Computed values

Task: estimate the r2SCAN+rVV10 result for Ba₂CdP₂ in Cmc2₁.
Answer: Ba 5p orbital occupancy per atom 6.0, band center ε_5p − E_VBM of occupied Ba states -13.00 eV, Cd 4d orbital occupancy per atom 10, band center ε_4d − E_VBM of occupied Cd states -8.51 eV, P 3p orbital occupancy per atom 4.8 and band center ε_3p − E_VBM of occupied P states -1.37 eV

Q: What does r²SCAN give for La3Cu4Zn4 in Immm?
A: The La 5d orbital occupancy per atom is 2.6, the lanthanum 5d band centre (filled states only, Fermi level at zero) is -2.10 eV, the La 4f orbital occupancy per atom is 0.2, the lanthanum 4f band centre (filled states only, Fermi level at zero) is -1.54 eV, the Cu 3d orbital occupancy per atom is 9.7 and the copper 3d band centre (filled states only, Fermi level at zero) is -3.22 eV.